DFT results

Mg5ZnS2Te4 (P3m1) | SOGGA | m_e* 0.19 m_e
W2GaC (P63/mmc), using the Cr2GaC cell parameters | PBEsol | D(E) averaged from about 0.2 eV below to about 0.2 eV above E_F 0.453 states/eV per atom | G_Hill 90.40 GPa | VRH Young's modulus 251.5 GPa | elastic stiffness coefficient c11 557.2 GPa | elastic stiffness coefficient c12 403.4 GPa | elastic stiffness coefficient c13 567.5 GPa
K4IrS4 (C2/m) | HSE06 (remark: not the ground state) | E_f -0.83 eV per atom
TlHF2 (R-3m) | PBEsol | m_e* 0.59 m_e
Zr2ZnC (P63/mmc) | PET-MAD-S 1.6 (machine-learned potential) (remark: without LO-TO splitting) | highest Γ-point phonon frequency 531 cm^-1
Mg3In2O6 (R3m) | GW (G₀W₀@HSE06) | theoretical direct band gap 3.779 eV
C12H4F4Cl2Se2 (P-1) | r²SCAN+D3(BJ)-ATM | lowest zone-center optical phonon frequency (negative if imaginary) 26.40 cm^-1 | mean electronic dielectric constant ε_∞ 3.302 | long-wavelength refractive index n_∞ averaged over polarisation directions 1.817
K5CuAs2 (R-3m) | PET-OMat-S (machine-learned potential) (remark: without LO-TO splitting) | highest Γ-point phonon frequency 250 cm^-1
Ag3InAl2Se6 (I-42d) | MACE-MPA-0 (machine-learned potential) | lowest zone-center optical phonon frequency (negative if imaginary) 23.58 cm^-1
Sc3AlN4 (P2/m) | r²SCAN | E − E(P21/m ordering) 24.70 meV/atom
InAl2P3 (Imm2) | SevenNet-0+D3(BJ) (machine-learned potential) | bulk modulus B_0 86 GPa
CsNaVF2Br4 (I-4m2) | PBEsol | net spin moment 0.11 μB per atom
aluminum monoxide (Imm2), -3% (010) biaxial strain | HSE06 (remark: doubtful) | m_e* 0.62 m_e
Hf5Zr3N8 (P2/m), -2.25% (001) biaxial strain | PBEsol | volume per atom 11.2 Å³/atom
Sc4Pt2PdLi (R-3m) | PET-OMat-S (machine-learned potential) | elastic stiffness coefficient c44 27.72 GPa | Poisson's ratio (Hill) 0.347 | aggregate compressional wave velocity V_P 4.346 km/s | polycrystalline transverse sound velocity 2.103 km/s | Debye temperature derived from elastic moduli 267.9 K
BaPd2AsSb (I4/mmm) | PET-OMAD-S (machine-learned potential) (remark: without LO-TO splitting) | highest Γ-point phonon frequency 201 cm^-1